Calculated properties

Crystal & Space group & Case & Method & Remark & Result \\
\hline
monoclinic Bi4Se5S & C2/m & - & r2SCAN+rVV10 & - & calculated VBM–CBM gap 0.30 eV \\
SrLa4Al4TiO15 & Cmmm & electrons & HSE06 + SOC & - & thermopower at 600 K for a doping level of 1e+18 cm⁻³ -735 μV K⁻¹; thermopower at 600 K for a doping level of 1e+19 cm⁻³ -537 μV K⁻¹; thermopower at 600 K for a doping level of 1e+20 cm⁻³ -339 μV K⁻¹; thermopower at 600 K for a doping level of 1e+21 cm⁻³ -144 μV K⁻¹ \\
orthorhombic sodium trithiophosphate & Cmc2_1 & - & DFT (r2SCAN) & - & average vibrational frequency of the sodium atoms 156 1/cm; average vibrational frequency of the phosphorus atoms 468 1/cm; average vibrational frequency of the oxygen atoms 488 1/cm; average vibrational frequency of the sulfur atoms 225 1/cm \\
ThO2 & Fm-3m & holes & r2SCAN + SOC & - & peak τ-scaled power factor σS²/τ at 300 K 61 ×10¹⁰ W/(m K² s); peak τ-scaled power factor σS²/τ at 600 K 110 ×10¹⁰ W/(m K² s); peak τ-scaled power factor σS²/τ at 900 K 130 ×10¹⁰ W/(m K² s) \\
Cd2SeS & P-4m2 & electrons & r2SCAN + SOC & - & thermopower at 900 K for a doping level of 1e+18 cm⁻³ -381 μV K⁻¹; thermopower at 900 K for a doping level of 1e+19 cm⁻³ -196 μV K⁻¹; thermopower at 900 K for a doping level of 1e+20 cm⁻³ -70 μV K⁻¹ \\
rhombohedral GaSc3O6 & R-3 & at a temperature of 300 K & DFT (r2SCAN) & - & median mean free path Λ of thermal energy carriers 63 nm; median phonon group velocity (heat-carrying modes) 4.2 km s⁻¹; median phonon scattering time for heat-carrying modes 14 ps \\
tetragonal Zr3GeO8 & I-42m & - & DFT (r2SCAN) & - & bandgap temperature coefficient dE_g/dT at 300 K -0.75 meV/K; zero-point renormalisation (ZPR) of Eg -524 meV; band gap renormalization at 300 K -640 meV; change in band gap from 0 to 300 K -116 meV; mean ε∞ 4.80 \\
MnTi2O5 & Cmcm & at 300 K & r2SCAN+U & - & phonon frequency at 50% of cumulative κ_lat (grain size 100 nm) 96 1/cm; phonon frequency at 90% of cumulative κ_lat (grain size 100 nm) 346 1/cm \\
orthorhombic Na2CsBO3 & Pmmn & electrons as charge carriers & HSE06 + SOC & - & peak τ-scaled power factor σS²/τ at 300 K 2.8 ×10¹⁰ W/(m K² s); peak τ-scaled power factor σS²/τ at 600 K 7.8 ×10¹⁰ W/(m K² s); peak τ-scaled power factor σS²/τ at 900 K 14 ×10¹⁰ W/(m K² s) \\
monoclinic ScCuCaSe3 & P2_1/m & - & r2SCAN + SOC & The undoped crystal's own electrons and holes change the coefficient by 10 μV/K or more up to 10¹⁸ per cm³ at 600 K and up to 10¹⁹ at 900 K, and the second set's often at heavier doping and lower temperature too. Those values, of which some even have their sign reversed, hang on the gap, and on giving electrons and holes the same relaxation time. r2SCAN usually makes a gap too narrow. HSE06 gives these bands a gap of 1.21 eV & intrinsic Seebeck coefficient at 300 K -196 μV K⁻¹; intrinsic Seebeck coefficient at 600 K -129 μV K⁻¹; intrinsic Seebeck coefficient at 900 K -102 μV K⁻¹ \\
monoclinic Sc5RbTe8 & C2/m & - & r2SCAN + SOC & The undoped crystal's own electrons and holes change the coefficient by 10 μV/K or more up to 10¹⁹ per cm³ at 600 K and up to 10¹⁹ at 900 K, and the second set's often at heavier doping and lower temperature too. Those values hang on the gap, and on giving electrons and holes the same relaxation time. r2SCAN usually makes a gap too narrow. HSE06 gives these bands a gap of 0.71 eV & thermoelectric power of the undoped crystal at 300 K with density-of-states scattering 594 μV K⁻¹; thermoelectric power of the undoped crystal at 600 K with density-of-states scattering 300 μV K⁻¹; thermoelectric power of the undoped crystal at 900 K with density-of-states scattering 207 μV K⁻¹ \\
monoclinic In2Cu2TeS3 & C2 & at a temperature of 300 K & DFT (r2SCAN) & - & a-axis phonon thermal conductivity κph 6.3 W/(m K); lattice thermal conductivity along the b axis 6.0 W/(m K); LTC along the c-axis 6.6 W/(m K) \\